DFT results

crystal  system  method  remark  thermochemical onset at 0 K [eV]
gas-phase dissociative ionization e⁻ + 1,2,4,5-C6H2F4 → C6HF4⁺ (SMILES Fc1[c]c(F)c(F)cc1F) + H + 2 e⁻  parent molecule: 1,2,4,5-tetrafluorobenzene  r2SCAN-D4//ωB97X-D3(BJ)  a ground state's spin is unsure  13.93
the gas-phase ion-pair formation e⁻ + GeMe(vinyl) → GeMe⁺ + C2H3⁻ + e⁻  -  PBE0-D3(BJ)//ωB97X-D3(BJ)  not checked against measurements  9.61
the gas-phase dissociative ionization e⁻ + AlMe(NEt2) → Al(NEt2)⁺ + CH3 + 2 e⁻  -  r2SCAN-D4//ωB97X-D3(BJ)  not checked against measurements  9.11
the gas-phase dissociative ionization e⁻ + CdF → Cd + F⁺ + 2 e⁻  -  PBE0-D3(BJ)//ωB97X-D3(BJ)  not checked against measurements  19.94
electron-impact ion-pair formation from gas-phase CClBrI$_{2}$ giving CClI$_{2}$⁺ and Br⁻  -  B2GP-PLYP-D3(BJ)//ωB97X-D3(BJ)  not checked against measurements  6.49
gas-phase dissociative ionization e⁻ + SnCl2(NHMe2) → SnCl2⁺ + HNMe2 + 2 e⁻  -  r2SCAN-D4//ωB97X-D3(BJ)  not checked against measurements  11.00
the gas-phase dissociative ionization e⁻ + BMe(NH2) → B(NH2)⁺ + CH3 + 2 e⁻  -  B2GP-PLYP-D3(BJ)//ωB97X-D3(BJ)  not checked against measurements  11.81
the gas-phase dissociative ionization e⁻ + HfCp(OH) → HfCp + OH⁺ + 2 e⁻  -  ωB97M-V//ωB97X-D3(BJ)  not checked against measurements; spin-contaminated  18.73
GeCl(OH)$_{2}$⁻ formation through loss of neutral OH in DEA to gaseous GeCl(OH)$_{3}$  -  ωB97M-V//ωB97X-D3(BJ)  not checked against measurements  1.17
gas-phase ion-pair formation e⁻ + GeH2(OMe)2 → GeH(OMe)2⁺ + H⁻ + e⁻  -  B2GP-PLYP-D3(BJ)//ωB97X-D3(BJ)  not checked against measurements  9.89
gas-phase dissociative electron attachment e⁻ + FeCpH(CO)2 → FeCp(CO)2⁻ + H  -  B2GP-PLYP-D3(BJ)//ωB97X-D3(BJ)  not checked against measurements; the double hybrid and the other functionals disagree  0.32
dissociative ionization of gaseous GeClBr$_{3}$ into GeClBr$_{2}$ + Br⁺ + 2 e⁻ by electron impact  -  PBE0-D3(BJ)//ωB97X-D3(BJ)  not checked against measurements  14.81
gas-phase dissociative ionization e⁻ + TiCp2Me → TiCpMe + Cp⁺ + 2 e⁻  -  PBE0-D3(BJ)//ωB97X-D3(BJ)  not checked against measurements  12.13
Co(CO)(NO)⁻ formation through loss of neutral N$_{2}$ in DEA to gaseous Co(CO)(NO)(N$_{2}$)  -  r2SCAN-D4//ωB97X-D3(BJ)  not checked against measurements  -0.57
gas-phase dissociative electron attachment e⁻ + EtOH → CH3CHOH⁻ + H  parent molecule: ethanol  CCSD(T)//ωB97X-D3(BJ)  not checked against measurements  4.27
gas-phase dissociative electron attachment e⁻ + SiF2(NEtMe) → SiF(NEtMe)⁻ + F  -  CCSD(T)//ωB97X-D3(BJ)  not checked against measurements  4.77
gas-phase dissociative ionization e⁻ + SiMe3Cl → SiMe3 + Cl⁺ + 2 e⁻  -  B2GP-PLYP-D3(BJ)//ωB97X-D3(BJ)  not checked against measurements  17.88
gas-phase electron-impact dissociative ionization e + NHBr → NBr⁺ + H + 2e  -  r2SCAN-D4//ωB97X-D3(BJ)  not checked against measurements  13.92
ion-pair production in the gas phase (e + WCl$_{5}$(OH$_{2}$) → H$_{2}$O⁺ + WCl$_{5}$⁻ + e)  -  PBE0-D3(BJ)//ωB97X-D3(BJ)  not checked against measurements  9.70
the gas-phase dissociative ionization e⁻ + MoH(CO)2 → MoH(CO) + CO⁺ + 2 e⁻  -  ωB97M-V//ωB97X-D3(BJ)  not checked against measurements  15.73
dissociative electron attachment to gas-phase CH$_{2}$CHO yielding O⁻ and C$_{2}$H$_{3}$  parent molecule: vinoxy radical  PBE0-D3(BJ)//ωB97X-D3(BJ)  not checked against measurements  4.14
gas-phase ion-pair formation e⁻ + Al(CH2Ph)Cl2 → Al(CH2Ph)Cl⁺ (rearranged) + Cl⁻ + e⁻  -  PBE0-D3(BJ)//ωB97X-D3(BJ)  not checked against measurements  7.85
CoH⁻ formation through loss of neutral CO in DEA to gaseous CoH(CO)  -  B2GP-PLYP-D3(BJ)//ωB97X-D3(BJ)  not checked against measurements; a ground state's spin is unsure  1.66
gas-phase dissociative ionization e⁻ + Htfac → CF3C(OH)CHC(O)CH2⁺ (rearranged) + H + 2 e⁻  parent molecule: trifluoroacetylacetone (enol)  PBE0-D3(BJ)//ωB97X-D3(BJ)  -  12.16